DFT results

Task: estimate the HSE06 with spin-orbit coupling result for K3NaBi2 (P-3m1).
Answer: spin–orbit lowering of the HSE06 gap Eg 0.00 eV and band gap calculated using HSE06 without spin–orbit coupling 0.00 eV